First-principles data

compound	case	method	remark	highest overall barrier between any state and a later state, with the desorption step counted [eV]
(110) facet of ZnF₂	ligand transfer F* + AlCl(CH3)2 → Cl* + AlF(CH3)2, which hands Cl to a top Zn atom (originally bonded to 5 F; already with 1 Cl in place of as many F), 1.65 nm² surface cell	r2SCAN+rVV10	this method missed its lab check on barriers; a higher saddle may lie on the way; a lower path may exist; other bonds change too; the product has a lower form	2.67